DFT results

Within PET-OMat-S (machine-learned potential), TiNiPdSiGe (space group #44) is found to have an excess enthalpy over a mechanical mixture of I4mm TiNi<sub>2</sub>SiGe and I4mm TiPd<sub>2</sub>SiGe of 22.83 meV atom⁻¹.